Calculated properties

Within PBEsol, the (010) face of monoclinic PtPdSi<sub>2</sub> (P2<sub>1</sub>/m, no. 11) (3.6 Å thick) is found to have a specific surface energy of 1.44 J/m².

The (11-20) face of trigonal ordered InAs<sub>0.5</sub>Sb<sub>0.5</sub> (P3m1, no. 156) (6.7 Å thick) was studied in PBEsol, where its electron affinity (EA) equals 4.34 eV.

A neutral vacant arsenic site in tetragonal aluminum arsenide (I-4m2, no. 119) (+1.5% biaxial strain in the (001) plane, 32-atom supercell) was studied in PBE, where its average displacement of first-nearest-neighbor atoms away from the defect site equals -0.206 Å and its maximum displacement of a host atom from its unrelaxed position equals 0.228 Å.

Zinc incorporated on the cobalt sublattice in B20 cobalt monogermanide (P2<sub>1</sub>3, no. 198) (1 out of 16) was studied in PBE, where its ΔE<sub>sub</sub> equals 1.58 eV.

triclinic Ag<sub>4</sub>Zn<sub>2</sub>Si<sub>2</sub>S<sub>7</sub>O (P1, no. 1) was studied in PBEsol, where its mixing enthalpy with respect to Pc Ag<sub>2</sub>ZnSiO<sub>4</sub> and Pc Ag<sub>2</sub>ZnSiS<sub>4</sub> equals 14.69 meV/atom.

Within PBE, half-Heusler LiZnAs (F-43m) is found to have a conduction-band effective mass of 0.04 m_e.

The (11-20) face of rhombohedral MgZnSSe (R3m, no. 160) (6.0 Å thick) was studied in r²SCAN, where its VBM depth below vacuum equals 6.15 eV.

triclinic Si<sub>10</sub>C<sub>8</sub>SnGe (P1, no. 1) was studied in PBE, where its average distance from Sn to its 3 nearest neighbors equals 2.177 Å.

A (100) film of RuCoSi2 (about 9 Å thick, with Pt for the outermost Ru) was studied in r²SCAN (remark: doubtful), where its work function φ equals 4.92 eV.

tetragonal FeCo<sub>2</sub>Ni (P4/mmm, no. 123) was studied in PBE, where its electronic DOS in a window of about ±0.4 eV centered on the Fermi energy equals 0.951 states/eV per atom, its spin polarization ratio near the Fermi energy equals -42.83 % and its maximum spin magnetic moment on a single atom equals 2.631 μ_B.

Within EAM (force field), the (10-10) surface of ZrTi (P-3m1) (5.3 Å film) is found to have a specific surface energy of 1.34 J/m².

The (100) face of ZrGa2-type TiAl<sub>2</sub> (3.9 Å thick) was studied in PBE (remark: doubtful: it includes the strain energy of another functional's geometry), where its specific surface energy equals 1.82 J/m².